{"formula": "gallium(III) antimonide", "sg": "#216", "case": "in shear on (110) along [1-10], other stresses relaxed", "xc": "DFT-r2SCAN", "d(Ga–Sb) of the most stretched bond at shear strain γ = 17.5% [angstrom]": 2.673, "d(Ga–Sb) of the most stretched bond at shear strain γ = 21% [angstrom]": 2.680, "d(Ga–Sb) of the most stretched bond at shear strain γ = 24.5% [angstrom]": 2.684, "d(Ga–Sb) of the most stretched bond at shear strain γ = 28% [angstrom]": 2.690, "d(Ga–Sb) of the most stretched bond at shear strain γ = 31.5% [angstrom]": 2.696, "d(Ga–Sb) of the most stretched bond at shear strain γ = 35% [angstrom]": 2.702}